Calculated properties

Within PBEsol, Ga2Al2SiO8 in Cm ((001)-plane biaxial strain: +1.5%, cell clamped out of plane) is found to have a computed minimum direct band gap of 3.108 eV.
Mg4SiGe in R-3m (+1.6% biaxial strain in the (0001) plane) was studied in LDA (remark: doubtful), where its lowest optical-branch frequency at the BZ center (negative for an imaginary mode) equals 87.47 cm-1.
Mo3CrN4 in P-3m1 (ordering with P3m1 symmetry, 12% of pairs unlike) was studied in r2SCAN (remark: doubtful: it includes the strain energy of another functional's geometry), where its energy relative to the ordered P-3m1 structure equals -0.012 meV per atom.
W3Ge2Si4 in Cm (+1.5% biaxial strain in the (100) plane) was studied in LDA (remark: doubtful), where its DOS within ~0.2 eV of E_F equals 0.136 states/eV per atom.